First-principles data

NbMo3 in Immm / mBEEF / volume: 15.9 Å³ per atom
BaAu2Ni in R-3m / DFT (LDA) / formation energy: -0.34 eV per atom
tetragonal Co2VTaSb2 in P-4m2 / DFT (r2SCAN) / lowest optical phonon at the zone centre (negative if imaginary): 74.21 cm⁻¹
tetragonal NiCu5Pt2 in I4/mmm, +2% biaxial strain in the (100) plane, other dimensions held / AM05 (remark: doubtful: the average over energy may be far from the value at the Fermi level itself, and can even change the other way) / density of states within about 0.2 eV of the Fermi level: 0.783 states/eV per atom